Simulation summary

HSE06 on r2SCAN+rVV10 geometries gives a free-standing (100) slab of polar orthorhombic (Pca21) ZrO₂ with 2 cation layers (polar axis c, with 2 H2O taken up on each face per 26 Å² cell) (remark: not checked against measurements; sensitive to the arrangement of H; the k-mesh can miss a band edge) an ionisation energy (mean of both faces) of 7.18 eV, an electron affinity (mean of both faces) of 1.27 eV and a theoretical band gap (counting any surface states) of 5.91 eV.
one-shot HSE06 on r2SCAN+rVV10 orbitals and geometries predicts that a free-standing (100) slab of polar orthorhombic (Pca21) HfO₂ with 6 cation layers (polar axis c, 2×1 cell, bare) (remark: not checked against measurements; the k-mesh can miss a band edge) has an ionisation energy (mean of both faces) of 8.44 eV, an electron affinity (mean of both faces) of 2.90 eV and a theoretical band gap (counting any surface states) of 5.54 eV.
one-shot HSE06 on r2SCAN+rVV10 orbitals and geometries predicts that a slab model of the antipolar orthorhombic Pbca Hf₀.₅Zr₀.₅O₂ (201) surface (free-standing, 7 cation layers) (indexed on a 10.0 × 5.2 × 5.1 Å cell, Hf and Zr in alternate planes, bare) (remark: this method missed its lab check; the k-mesh can miss a band edge) has an ionisation energy (from the bulk band edge, face with the higher vacuum level) of 7.21 eV and an ionisation energy (from the bulk band edge, face with the lower vacuum level) of 7.16 eV.